First-principles data

Calculations on the reaction Sn-O-H* + SiCl4 → Sn-O-SiCl3* + HCl (next cycle's ligand exchange; following O-H* + SnCl4 → O-SnCl3* + HCl and then O-SnCl3* + H2O → O-SnCl2(OH)* + HCl and then O-SnCl2(OH)* + H2O → O-SnCl(OH)2* + HCl and then O-SnCl(OH)2* + H2O → O-Sn(OH)3* + HCl; the grafted Sn is bonded to one O and one OH of the surface) on α-cristobalite SiO2(101) with 4.9 single silanols per nm² (1.63 nm² cell) with transition-state theory on r2SCAN+rVV10 (remark: this method missed its lab check on barriers; a higher saddle may lie on the way; the starting surface has a lower form) yield a log10(k/s⁻¹) from the adsorbed state at 300 °C of 7.7 and a log10(k/s⁻¹) from the adsorbed state at 400 °C of 8.2.

With transition-state theory on HSE06-D3(BJ)//r2SCAN+rVV10 with a ωB97M-V cluster correction, we obtain for the reaction N-H* + Sn(tBu)(NMe2)3 → N-Sn(tBu)(NMe2)2* + HNMe2 (first ligand exchange) on β-Si3N4(0001) terminated with 6.0 NH2 and 6.0 NH groups per nm² (simulation cell of area 1.50 nm²) (remark: r2SCAN+rVV10 missed its lab check on barriers) a log10(k/s⁻¹) from the adsorbed state at 100 °C of -4.2, a log10(k/s⁻¹) from the adsorbed state at 200 °C of -0.6, a log10(k/s⁻¹) from the adsorbed state at 300 °C of 1.8 and a log10(k/s⁻¹) from the adsorbed state at 400 °C of 3.4.

Calculations on the reaction O-H* + (O)2BCl* → (O)3B* + HCl (later ligand exchange; following O-H* + BCl3 → O-BCl2* + HCl and then O-H* + O-BCl2* → (O)2BCl* + HCl; the grafted B is bonded to two O and one OH of the surface) on hydroxyl-covered α-Al2O3(0001) surface bearing 15.3 bridging OH groups nm⁻² (surface supercell of 1.37 nm²) with transition-state theory on HSE06-D3(BJ)//r2SCAN+rVV10 (remark: r2SCAN+rVV10 missed its lab check on barriers; the products lie above the transition state) yield a log10 of the rate constant in s⁻¹ at 100 °C of 10.3, a log10 of the rate constant in s⁻¹ at 200 °C of 10.8, a log10 of the rate constant in s⁻¹ at 300 °C of 11.2 and a log10 of the rate constant in s⁻¹ at 400 °C of 11.4.

With transition-state theory on rev-vdW-DF2//r2SCAN+rVV10, we obtain for the reaction SiH2Br2(g) → SiH2Br* + Br* (dissociative adsorption; the two halves go to the two atoms of one dimer) at whichever two nearby dimer atoms give the lowest path (bare Si and bare Si) on 2×1-reconstructed clean Si(001) (surface supercell of 2.36 nm²) (remark: r2SCAN+rVV10 missed its lab check on barriers) a log10(k/s⁻¹) from the adsorbed state at 400 °C of 11.0 and a log10(k/s⁻¹) from the adsorbed state at 600 °C of 11.3.